| Compound | Symmetry | Functional | Remark | ΔH_f [eV/atom] |
|---|---|---|---|---|
| LiSrHfNbO6 | #216 | r2SCAN meta-GGA | - | -3.2 |
| CuC2N3 | #63 | PBEsol+D3(BJ) | doubtful: it includes the strain energy of another functional's geometry | 0.5 |